When K3Be2(N3)N2 [Aea2] is calculated with DFT (r2SCAN), the crystallographic density D_x is 2.33 g/cm3, the ΔE vs. competing phases is 129 meV/atom and the crystal binding energy relative to isolated atoms is 3.80 eV atom⁻¹. We ran r2SCAN+rVV10 on Cl6K2Tc [Fm-3m] and found that its largest atomic magnetic moment is 2.06 Bohr magnetons, its magnetization is 0.00 T and its magnetic energy difference ΔE = E_other − E_FM (lowest-energy other order) is -13 meV per magnetic atom. We ran DFT (r2SCAN) on B4C3W4 [P6_3/mmc] and found that its reflectance at a wavelength of 58.4 nm from time-dependent density functional theory is 42.6 %, its reflectance at a wavelength of 30.4 nm from time-dependent density functional theory is 0.52 %, its 1/α at 58.4 nm (TDDFT) is 5.3 nm and its 1/α at 30.4 nm (TDDFT) is 22.2 nm. We ran phonons alone in PBEsol, at 300 K on B4Hf3Hg [P-6m2] and found that its electron MFP at room temperature is 17.7 nm. We ran DFT (r2SCAN) on NASICON-type LiO12P3Ti2 and found that its clamped-ion permittivity ε_∞ computed with the r2SCAN functional is 3.58. When Al2Ga3Sc [P-3m1] is calculated with r2SCAN, for the best-conducting or the mean polarisation, the lowest plasmon excitation energy (polarization-averaged or polarized along the best-conducting direction) is 15.13 eV. When chalcopyrite AgAlSe2 is calculated with DFT (r2SCAN), the clamped-ion permittivity ε_∞ computed with the r2SCAN functional is 6.13. When AgO3Ta [R-3c] (temperature: 300) is calculated with Boltzmann equation in r2SCAN, the directionally averaged lattice contribution to the thermal conductivity at room temperature (DFT, r2SCAN) is 5.15 W/(m K).